Calculated properties

Nb2CN in P4/mmm was studied in rVV10 (remark: doubtful: the cell and its end members may not have kept one structure), where its E_mix (ref. NbC and NbN, both Fm-3m) equals -8.612 meV/atom.
Within DFT (r2SCAN), Nb4CN3 in Pm-3m (remark: doubtful: the cell and its end members may not have kept one structure) is found to have an E_mix (ref. NbC and NbN, both Fm-3m) of -2.959 meV/atom.
Within PET-OMat-S (machine-learned potential), Nb4C3N in Pm-3m is found to have an E_mix (ref. NbC and NbN, both Fm-3m) of -14.89 meV/atom.